First-principles data

| Formula | System | Method | Remark | Result |
|---|---|---|---|---|
| reaction Rh(hfac)(CO)2* → Rh(CO)2* + hfac* on Rh(111) precovered with 10.2 Si per nm² | 1.57 nm² cell, hfac: hexafluoroacetylacetonate | harmonic transition-state theory on optB88-vdW//rev-vdW-DF2 | the same calculation in rev-vdW-DF2 missed its lab check on clean surfaces' barriers; the surface itself rearranges; may be too fast, as any rise to the separated fragments isn't counted | log10 of the forward rate constant in s⁻¹ (200 °C) 10.2; log10 of the forward rate constant in s⁻¹ (300 °C) 10.7; log10 of the forward rate constant in s⁻¹ (400 °C) 11.1 |
| the reaction CH3OH* → CH2OH* + H* on Ir(111) precovered with 1.9 acac per nm² | 1.61 nm² cell, acac: acetylacetonate | harmonic transition-state theory on rev-vdW-DF2 | this method missed its lab check on clean surfaces' barriers | log10 of the forward rate constant in s⁻¹ (200 °C) 7.5; log10 of the forward rate constant in s⁻¹ (300 °C) 8.5; log10 of the forward rate constant in s⁻¹ (400 °C) 9.3; log10 of the backward rate constant in s⁻¹ (300 °C, per site at unit coverages) 6.8 |
| the reaction Ni(iPr-dad)2* → Ni(iPr-dad)* + iPr-dad* on Al/Ni-terminated NiAl(110) precovered with 7.3 CH3 per nm² | 1.64 nm² cell, iPr-dad: 1,4-diisopropyl-1,4-diazabutadiene | harmonic transition-state theory on rev-vdW-DF2 | this method missed its lab check on clean surfaces' barriers; may be too fast, as any rise to the separated fragments isn't counted | log10 of the forward rate constant in s⁻¹ (200 °C) -8.8; log10 of the forward rate constant in s⁻¹ (300 °C) -5.0; log10 of the forward rate constant in s⁻¹ (400 °C) -2.3; log10 of the reaction probability per collision from the gas (300 °C, if the layer doesn't block it) -17.4 |
| dissociation of adsorbed N2O into adsorbed NO and N on O-precovered Mo(110) (10.7 O atoms per nm²) | 1.12 nm² cell | harmonic transition-state theory on optB88-vdW//rev-vdW-DF2 | the same calculation in rev-vdW-DF2 missed its lab check on clean surfaces' barriers; the layer rearranges into a higher form than its reference, and a lower one may exist; an adsorbed state may be short-lived; it may split as it lands; the layer has a lower arrangement that the search missed; the barrier may be far too high, as the path may not begin at the reactant's lowest pose; the barrier may be far too high, as the top wasn't joined to the reactant; no saddle, as the path falls straight to the products | log10 of the forward rate constant in s⁻¹ (200 °C) 7.3; log10 of the forward rate constant in s⁻¹ (300 °C) 8.5; log10 of the forward rate constant in s⁻¹ (400 °C) 9.3 |
| reaction Al(C2H5)* → Al* + C2H5* on Al/Cu-terminated θ-CuAl2(101) | - | harmonic transition-state theory on rev-vdW-DF2 | this method missed its lab check on barriers | log10 of the forward rate constant in s⁻¹ (200 °C) 4.4; log10 of the forward rate constant in s⁻¹ (300 °C) 5.7; log10 of the forward rate constant in s⁻¹ (400 °C) 6.7; log10 of the backward rate constant in s⁻¹ (300 °C, per site at unit coverages) 6.6 |
| the reaction Ru(C2H5)Cp(CO)2* → RuCp(CO)2* + C2H5* on Ru(0001) precovered with 7.5 CO per nm² | 1.59 nm² cell | harmonic transition-state theory on RPBE//rev-vdW-DF2 | may be too fast, as any rise to the separated fragments isn't counted; the reactant is unbound in this method, so this means little | log10 of the forward rate constant in s⁻¹ (200 °C) 4.8; log10 of the forward rate constant in s⁻¹ (300 °C) 6.1; log10 of the forward rate constant in s⁻¹ (400 °C) 7.1 |
| MoO2Br2* → MoOBr2* + O* on Cl-precovered, Si-terminated tetragonal MoSi2(112) (8.1 Cl/nm²) | 1.24 nm² cell | harmonic transition-state theory on optB88-vdW//rev-vdW-DF2 | the same calculation in rev-vdW-DF2 missed its lab check on clean surfaces' barriers; the surface itself rearranges; an adsorbed state may be short-lived; the layer has a lower arrangement that the search missed; the layer rearranges into a higher form than its reference, and a lower one may exist; may include a further rebuilding of the surface; may be too fast, as any rise to the separated fragments isn't counted | log10 of the forward rate constant in s⁻¹ (200 °C) 8.3; log10 of the forward rate constant in s⁻¹ (300 °C) 8.8; log10 of the forward rate constant in s⁻¹ (400 °C) 9.2 |